Simulation summary

According to BEEF-vdW, Al5C3N in No. 186 has a calculated smallest direct gap of 1.665 eV. At the DFT-PBEsol level, Co4AgSn5 in P4/mmm shows an energy of formation of 0.1 eV/atom. At the PET-OMAD-S (machine-learned potential) level, Ba2GaTe4 in No. 11 shows an energy of formation of -1.1 eV/atom. According to PET-MAD-S 1.6+D3(BJ) (machine-learned potential), BaSrGa2F10 in Imm2 has a lowest optical phonon at the zone centre (negative if imaginary) of -112.8 cm⁻¹.